Simulation summary

Calculations on Nd3ZnN (100) [Pm-3m] with r2SCAN meta-GGA yield a non-dissociative H2 adsorption energy with the r2SCAN functional of -0.23 eV.
Calculations on the (01-12) surface of Bi6O8S [R-3] with r2SCAN meta-GGA yield a non-dissociative H2 adsorption energy with the r2SCAN functional of -0.05 eV.
Calculations on ScNbCN (10-14) [R3m] with r2SCAN meta-GGA yield a non-dissociative H2 adsorption energy with the r2SCAN functional of -0.13 eV.
With r2SCAN meta-GGA, we obtain for AgIn3Sb2Te2 (100) [P-4m2] a non-dissociative H2 adsorption energy with the r2SCAN functional of -0.05 eV.
With r2SCAN meta-GGA, we obtain for ZrTe2 (100) [Fd-3m] a non-dissociative H2 adsorption energy with the r2SCAN functional of -0.18 eV.
Calculations on ZrTeSe (11-20) [P3m1] with r2SCAN meta-GGA yield a non-dissociative H2 adsorption energy with the r2SCAN functional of -0.24 eV.
With r2SCAN meta-GGA, we obtain for the (100) surface plane of urusovite (CuAlO(AsO4)) a non-dissociative H2 adsorption energy with the r2SCAN functional of -0.08 eV.
With r2SCAN meta-GGA, we obtain for La2SnTe (001) [I4_1/amd] a non-dissociative H2 adsorption energy with the r2SCAN functional of -0.16 eV.
Calculations on CaTi2SnO6 (010) [Pmn2_1] with r2SCAN meta-GGA yield a non-dissociative H2 adsorption energy with the r2SCAN functional of -0.08 eV.
With r2SCAN meta-GGA, we obtain for perovskite LaNiO3 (10-14) [R-3c] a non-dissociative H2 adsorption energy with the r2SCAN functional of -0.10 eV.
With r2SCAN meta-GGA, we obtain for the (001) surface of scheelite-type BaWO4 [I41/a] a non-dissociative H2 adsorption energy with the r2SCAN functional of -0.07 eV.
With r2SCAN meta-GGA, we obtain for Y5Mo2O12 (11-2) [C2/m] a non-dissociative H2 adsorption energy with the r2SCAN functional of -0.14 eV.
With r2SCAN meta-GGA, we obtain for the (11-21) surface of TbMgGa [P-62m] a non-dissociative H2 adsorption energy with the r2SCAN functional of -0.21 eV.
With r2SCAN meta-GGA, we obtain for CaGeO3 perovskite (120) [Pnma] a non-dissociative H2 adsorption energy with the r2SCAN functional of -0.13 eV.
With r2SCAN meta-GGA, we obtain for the (10-11) surface of Ca3Ag2Al7 [R-3m] a non-dissociative H2 adsorption energy with the r2SCAN functional of -0.10 eV.
Calculations on Hf2Zn (001) [I4/mmm] with r2SCAN meta-GGA yield a non-dissociative H2 adsorption energy with the r2SCAN functional of -0.43 eV.
With r2SCAN meta-GGA, we obtain for rocksalt BaO (100) a non-dissociative H2 adsorption energy with the r2SCAN functional of -0.09 eV.
Calculations on the (010) surface of AlIrO4 [Cmmm] with r2SCAN meta-GGA yield a non-dissociative H2 adsorption energy with the r2SCAN functional of -0.12 eV.
With r2SCAN meta-GGA, we obtain for Cs2SiSe4 (11-1) [C2/m] a non-dissociative H2 adsorption energy with the r2SCAN functional of -0.06 eV.
Calculations on Mg2ZrO4 (001) [P4_122] with r2SCAN meta-GGA yield a non-dissociative H2 adsorption energy with the r2SCAN functional of -0.13 eV.
With r2SCAN meta-GGA, we obtain for pyroxene-type BiGaO3 (010) a non-dissociative H2 adsorption energy with the r2SCAN functional of -0.07 eV.
Calculations on LaZnSbO (102) [P4/nmm] with r2SCAN meta-GGA yield a non-dissociative H2 adsorption energy with the r2SCAN functional of -0.09 eV.
With r2SCAN meta-GGA, we obtain for Sc4SbTe3 (100) [I4/mmm] a non-dissociative H2 adsorption energy with the r2SCAN functional of -0.21 eV.
Calculations on Mn2AlSi (112) [I4/mmm] with r2SCAN meta-GGA yield a non-dissociative H2 adsorption energy with the r2SCAN functional of -0.13 eV.